At the r2SCAN level, orthorhombic Ba2RhAg (Amm2) shows an interband ε2 (3 eV) of 10 and an interband ε2 (5 eV) of 2.8.

At the r²SCAN+rVV10 level, orthorhombic RuSb2Te (Immm) shows an interband ε2 (3 eV) of 26 and an interband ε2 (5 eV) of 10.

At the r2SCAN level, LaPd2Zn5 (Immm) shows an interband ε2 (3 eV) of 6.1 and an interband ε2 (5 eV) of 5.2.

According to r2SCAN, orthorhombic RhAu5Zn6 (Immm) has an interband ε2 (3 eV) of 9.4 and an interband ε2 (5 eV) of 5.5.

According to r2SCAN, ScNi2RuC (P4/mmm) has an interband ε2 (3 eV) of 16 and an interband ε2 (5 eV) of 8.9.

At the r2SCAN level, monoclinic Sr3Zn2Si2 (C2/m) shows an interband ε2 (3 eV) of 9.3 and an interband ε2 (5 eV) of 5.6.

According to r2SCAN, cubic HfAu2Zn (Fm-3m) has an interband ε2 (3 eV) of 12 and an interband ε2 (5 eV) of 9.7.

At the r2SCAN level, monoclinic ZrZn11Al (C2/m) shows an interband ε2 (0.5 eV) of 45, an interband ε2 (0.75 eV) of 29, an interband ε2 (1 eV) of 31, an interband ε2 (1.25 eV) of 32, an interband ε2 (1.5 eV) of 33 and an interband ε2 (2 eV) of 36.